First-principles data

Compound; Method; Remark; Result
Ge migration along O-Si⁴⁺-S (S substituting for O) in a-SiO2 (model E, site 31, Si-O-Si angles 120° and 120°); PET-MAD (a learned potential); -; "formation energy E_f relative to the atom in bulk crystalline Si 3.06 eV; E_mig 0.648 eV"
Ga for Ge in plane 5 (site 8, with 1 Ge and 3 Si as neighbours) at a contact of amorphous Ti0.50(Si,Ge)0.50 on Si0.5Ge0.5, wide sample 3; r2SCAN (VASP, relaxed); -; "segregation energy with respect to a bulk site -0.191 eV; change in electron Schottky barrier height 0.371 eV; change in volume relative to the undoped structure -0.644 Å3"
2-fold Cu Σ19(331) GB supercell with P_Cu at the loose site; LDA (SIESTA, unrelaxed, basis: double-ζ polarised); -; specific grain boundary resistance 0.3606 fΩ m²
pristine Σ9(114) Cu GB; DFT-r2SCAN; -; "grain boundary energy (GBE) 0.732 J m⁻²; excess volume 0.153 angstrom; specific grain boundary resistance 0.1112 fΩ m²"
O* on +8%-strained Al_ML/Pt/Al(111); PET-MAD (a learned potential); -; "O adatom adsorption energy (1/4 ML) -5.53 eV; adsorption energy of oxygen on increasing the coverage from 1/4 to 1/2 ML -5.88 eV; ΔE_ads(O, 1/2 → 1 ML) -6.85 eV; vertical vibrational frequency of oxygen at a coverage of 1/4 monolayer 339 cm^-1"
Sb hopping along Si⁴⁺-O-Pb(for Si⁴⁺) in amorphous SiO2, model A (across 14: Si-O-Si 130°); PET-MAD (a learned potential); -; "formation energy E_f relative to the atom in bulk crystalline Si -2.82 eV; site energy difference (final site minus initial site) -0.857 eV"
Rh Σ5(210) GB + Si_i (site 1) + Si_i (site 2); r2SCAN (our DFT code, on a learned potential's structure, coarse mesh); -; "per-defect segregation energy -0.647 eV; grain boundary energy (GBE) 0.178 J m⁻²"
H3C-SiH3 bond activation by insertion of BF; CCSD(T) (PySCF, basis: jun-cc-pV(T+d)Z); -; "overall reaction energy -175.50 kJ mol⁻¹; singlet–triplet splitting of the attacking species 346.16 kJ mol⁻¹"
Na hopping along O-Pb(for Si⁴⁺)-O in amorphous SiO2, model D (around 17: Si-O-Si 116° and 177°); PET-MAD (a learned potential); -; "formation energy E_f relative to the atom in bulk crystalline Si -4.86 eV; site energy difference (final site minus initial site) 0.333 eV"
O2 on O-covered Al(111) (θ_O = 3/4 ML); r2SCAN (VASP); -; "activation barrier for dissociation of O2 0.00 eV; O2 dissociative adsorption energy E_ads -11.1 eV; Φ before O2 adsorption 4.49 eV"
Σ5(310) grain boundary in molybdenum with phosphorus replacing the host atom at the small-volume site; r2SCAN (our DFT code, relaxing); -; "per-defect segregation energy -2.41 eV; excess volume 0.769 angstrom; specific grain boundary resistance 1.217 fΩ m²"
Cu Σ5(210) GB with interstitial O (site 1) in a 2× supercell; DFT-r2SCAN; -; "per-defect segregation energy -1.17 eV; grain boundary energy (GBE) 0.351 J m⁻²; excess volume 0.550 angstrom; specific grain boundary resistance 0.6137 fΩ m²"
Sn for Si in the film (site 8, with 9 Ti as neighbours) at a contact of amorphous Ti0.62Si0.38 on Si, sample 4; PET-MAD (a learned potential, unrelaxed); -; segregation energy with respect to a bulk site 0.176 eV
Si0.5Ge0.5 contacted by amorphous Ti0.50(Si,Ge)0.50 (sample 4) with Se in place of Ge at site 3 of plane 5 (neighboring atoms: 1 Ge, 3 Si); a tunnelling model on HSE06 with spin–orbit coupling; -; common logarithm of the specific contact resistance ρ_c in Ω·cm² -9.36
Σ5(310) CSL boundary in W decorated with S at interstice no. 1; PET-MAD (a learned potential); -; "per-defect segregation energy -3.13 eV; excess volume 0.746 angstrom"
phosphorus dopant replacing silicon at site 1 of atomic plane 5 (coordinated by 4 Si) at the interface between silicon and amorphous Ti0.50Si0.50, sample 3; r2SCAN (VASP, relaxed); -; "segregation energy with respect to a bulk site 0.0415 eV; change in electron Schottky barrier height -0.415 eV; change in volume relative to the undoped structure 0.672 Å3"
(11-23) ruthenium grain boundary with the atom at its small-volume site removed; LDA (SIESTA, on a learned potential's structure, single-ζ); -; specific grain boundary resistance 0.7093 fΩ m²
a Σ13(320) grain boundary in Mo with S for its tight atom; PET-MAD (a learned potential); -; "per-defect segregation energy -2.11 eV; excess volume 0.391 angstrom"
Al at film void site 2 (neighbors Mo ×1, Si ×5) in a-Mo0.33Si0.67/Si contact stack sample #3; a tunnelling model on r2SCAN (VASP, relaxed); -; common logarithm of the specific contact resistance ρ_c in Ω·cm² -9.12
O–Si⁴⁺–O migration pathway of Pb around site 8 at the SiO2/Si(110) interface (model A, Si–O–Si = 129° and 153°, strain ε = -0.1%); PET-MAD (a learned potential); -; "formation energy E_f relative to the atom in bulk crystalline Si 2.36 eV; site energy difference (final site minus initial site) 0.022 eV"
oxygen on a monolayer of Al on Ag(111); the mean of r2SCAN and BEEF-vdW; -; "O adatom adsorption energy (1/4 ML) -4.47 eV; adsorption energy of oxygen on increasing the coverage from 1/4 to 1/2 ML -4.57 eV; ΔE_ads(O, 1/2 → 1 ML) -5.50 eV; vertical vibrational frequency of oxygen at a coverage of 1/4 monolayer 333 cm^-1; ΔE_swap of the top two layers with O adsorbed 2.1 eV per atom"
O–Si⁴⁺–O migration pathway of Ba around site 1 at the SiO2/Si(111) interface (model A, Si–O–Si = 117° and 117°, strain ε = -2.4%); PET-MAD (a learned potential); -; "formation energy E_f relative to the atom in bulk crystalline Si -7.43 eV; site energy difference (final site minus initial site) 3.65 eV"
sample 16 of the a-Ti0.50(Si,Ge)0.50/Si0.5Ge0.5 contact stack with S in place of Ge in the film (site 1, coordination shell of 3 Ti, 1 Ge and 1 Si); PET-MAD (a learned potential, unrelaxed); -; segregation energy with respect to a bulk site -2.34 eV
oxygen adlayer on a Zr(0001) slab strained by +2%; the mean of r2SCAN and BEEF-vdW; may be unconverged; change in work function at a coverage of 1/4 monolayer -0.18 eV